Calculated properties

r²SCAN predicts that orthorhombic Pt2SrBa in Amm2, orthorhombic has an electrons per atom (filled shells, Ba 5p) of 6.0, a band centre from the Fermi level (filled shells, Ba 5p) of -13.09 eV, an electrons per atom (filled shells, Pt 5d) of 9.5 and a band centre from the Fermi level (filled shells, Pt 5d) of -2.18 eV.
r2SCAN+U+rVV10 gives triclinic Cu2Ag2Cl7 in P-1, triclinic an electrons per atom (filled shells, Ag 4d) of 9.7, a band centre from the valence band top (filled shells, Ag 4d) of -2.67 eV, an electrons per atom (filled shells, Cu 3d) of 9.4, a band centre from the valence band top (filled shells, Cu 3d) of -3.68 eV, an electrons per atom (filled shells, Cl 3p) of 5.5 and a band centre from the valence band top (filled shells, Cl 3p) of -2.73 eV.
r²SCAN gives Ba5PdAu2N in Cmc21 an electrons per atom (filled shells, Ba 5p) of 6.0, a band centre from the Fermi level (filled shells, Ba 5p) of -13.99 eV, an electrons per atom (filled shells, Pd 4d) of 9.7, a band centre from the Fermi level (filled shells, Pd 4d) of -2.79 eV, an electrons per atom (filled shells, Au 5d) of 9.9 and a band centre from the Fermi level (filled shells, Au 5d) of -4.58 eV.
r²SCAN predicts that orthorhombic SnGa3V12 in Pmmm, orthorhombic has an electrons per atom (filled shells, Sn 5s) of 1.3, a band centre from the Fermi level (filled shells, Sn 5s) of -8.71 eV, an electrons per atom (filled shells, Sn 5p) of 3.2 and a band centre from the Fermi level (filled shells, Sn 5p) of -3.51 eV.